Simulation summary

Fe12Pd3Pt (Im-3m); PBEsol; density 9.954 g cm⁻³; nearest-neighbor distance averaged over all atoms 2.592 angstrom; a 7.339 angstrom; average distance from Pt to its 12 nearest neighbors 2.598 angstrom; average distance from Pd to its 12 nearest neighbors 2.593 angstrom
cubic U4Pd3PtAu16 (P-43m, #215); PBEsol; density 17.20 g cm⁻³; nearest-neighbor distance averaged over all atoms 2.845 angstrom; a 7.640 angstrom; average distance from Pd to its 16 nearest neighbors 3.202 angstrom; average distance from Pt to its 16 nearest neighbors 3.201 angstrom